{"compound": "intragranular diffusion of Li in bulk Rh", "method": "RPBE", "remark": "the same calculation in r2SCAN missed its lab check", "energy difference between substitutional Li and the most stable state of Li there [eV]": 0.00, "E(Li_Rh + V_Rh pair) − E(most stable Li state there) [eV]": 1.68, "energy of the Li interstitial/interstitialcy relative to the lowest-energy Li configuration there [eV]": 3.03}